compound & symmetry & case & functional & volume [Å³ per atom] \\
\hline
CoNiSi2P2 & R3m & - & DFT-PBE & 13.4 \\
Zr4SSe6Te & P3m1 & -0.5% biaxial strain in the (0001) plane & PBE+D3(BJ) & 24.3 \\
GdNb6Sn5 & R-3m & - & PBE+U & 21.3 \\
BeSc2P2S & P-6m2 & - & DFT-r2SCAN & 21.3 \\
defect chalcopyrite HgGa2Se4 & I-4 & - & DFT-r2SCAN & 26.2 \\
PdAu3 & C2/m & - & EAM (force field) & 16.4 \\
Sb8Se3Te & P3m1 & - & DFT-PBEsol & 28.0 \\
Ga3AlSbPAs2 & Pm & biaxial ε_∥ = -1.5%, (001) plane & DFT-PBEsol & 22.9 \\